Calculated properties

PdSnSe3 (C2/m, monoclinic); r2SCAN+rVV10; G-modulus 13 GPa; tensile modulus 33 GPa
MgPtZn (Cmcm); r²SCAN; G-modulus 40 GPa; tensile modulus 106 GPa
Pa3Si (Pm-3m, cubic); r²SCAN; G-modulus 62 GPa; tensile modulus 158 GPa
TiV2Se4 (C2/m, monoclinic); r²SCAN; G-modulus 44 GPa; tensile modulus 111 GPa
NaLiBeF4 (Pnma, orthorhombic); r²SCAN; G-modulus 25 GPa; tensile modulus 63 GPa
VCo4Be3 (Im-3m, cubic); r²SCAN; G-modulus 131 GPa; tensile modulus 329 GPa
MgFeSiO4 (Pnma); r2SCAN+U; G-modulus 59 GPa; tensile modulus 155 GPa
Mn2GaAl (Pmmm, orthorhombic); r²SCAN; G-modulus 75 GPa; tensile modulus 180 GPa
Fe4Co8GaSi3 (R-3m, rhombohedral); r²SCAN; G-modulus 119 GPa; tensile modulus 305 GPa
Ba4TiN4 (P-1); r²SCAN; G-modulus 20 GPa; tensile modulus 54 GPa
YHf3N4 (Cmmm, orthorhombic); r²SCAN; G-modulus 170 GPa; tensile modulus 417 GPa
FeBe12 (I4/mmm, tetragonal); r²SCAN; G-modulus 126 GPa; tensile modulus 280 GPa
HfZrP (Pnma, orthorhombic); r²SCAN; G-modulus 76 GPa; tensile modulus 192 GPa
Ca2DyPd3 (Cmmm); r²SCAN; G-modulus 27 GPa; tensile modulus 72 GPa
Gd2ZrO5 (P21/c, monoclinic); r²SCAN; G-modulus 73 GPa; tensile modulus 190 GPa
DyTcFe (Imma, orthorhombic); r²SCAN; G-modulus 46 GPa; tensile modulus 124 GPa
Zr3GaC (Pm-3m); r²SCAN; G-modulus 81.7 GPa; tensile modulus 206 GPa
GdIr3B2 (P6/mmm); r²SCAN; G-modulus 142 GPa; tensile modulus 362 GPa
La5Ge2C2 (Pbam, orthorhombic); r2SCAN+rVV10; G-modulus 31 GPa; tensile modulus 80 GPa
stannite Cu2CdSiTe4 (I-42m, tetragonal); r2SCAN+rVV10; G-modulus 24 GPa; tensile modulus 62 GPa
Zr4SiC2 (Cmcm, orthorhombic); r2SCAN+rVV10; G-modulus 104 GPa; tensile modulus 259 GPa
indium(III) nitride; r²SCAN; G-modulus 57 GPa; tensile modulus 150 GPa
ZrOTe (P4/nmm); r²SCAN; G-modulus 28 GPa; tensile modulus 70 GPa
Y2MgNi2 (P4/mbm, tetragonal); r²SCAN; G-modulus 29 GPa; tensile modulus 76 GPa